| Formula | Symmetry | System | Method | net magnetic moment of the simulation cell (spin only) [μB] | Largest on-site spin moment [μB] |
|---|---|---|---|---|---|
| ScAlO3 (scandium aluminate) | R-3, #148 | V_Sc× center, 40 atoms per supercell | DFT-LDA | 2.999 | 0.330 |
| LaBi2FeO6 | R3, #146 | Fe_Bi× center (site 1 of 2), 30 atoms per supercell | GGA-PBE | 20 | 4.143 |